Calculated properties

| Formula | Case | Theory | Remark | Result |
|---|---|---|---|---|
| aqueous-phase hydrolysis of the Si–O linkage in Si(OSiH3)(CH3)2-OSiH3, a cluster mimicking a low-dielectric-constant organosilicate, with the assistance of H3PO4 | 3 further explicit waters, etchant at 1 mol/L, an alternative to the lowest path found, associative path | r2SCAN-D4/SMD//B3LYP-D4 | this method missed its lab check | maximum Gibbs energy rise from the reactants or any minimum to a later transition state at 25 °C 110.1 kJ/mol |
| Ag_5 on Ru(0001)-(2×2)-O (0.25 ML, hcp sites) | lowest form found, unreacted with the surface | r2SCAN+rVV10 | this method missed its lab check; a larger cell may hold a lower, longer shape; the slab's magnetism may be an artefact | cluster binding energy per atom vs. separated adatoms on the surface (positive = bound) 0.19 eV; dissociation energy for loss of one atom as an isolated adatom 0.25 eV; formation energy per atom with respect to bulk metal 0.40 eV; average energy per atom needed to remove all atoms of the cluster from the surface to vacuum as free atoms 2.77 eV; E_frag (3 + 2 atoms, fragments adsorbed) 0.16 eV |